compound & symmetry & system & functional & calculated band gap [eV] \\
\hline
AgInGa$_{2}$ & Pmm2 & - & r²SCAN & 0.00 \\
TiSiC$_{2}$ & P3m1 & P = 3 GPa & N12 & 0.87 \\